Calculated properties

Q: What does optB88-vdW give for InGa<sub>3</sub>P<sub>4</sub> in Amm2, #38?
A: The enthalpy of mixing ΔH<sub>mix</sub> from the P42/mnm end members GaP and InP is 21.45 meV/atom.

Task: estimate the optB88-vdW result for In<sub>3</sub>GaP<sub>4</sub> in Amm2, #38.
Answer: enthalpy of mixing ΔH<sub>mix</sub> from the P42/mnm end members GaP and InP 19.19 meV/atom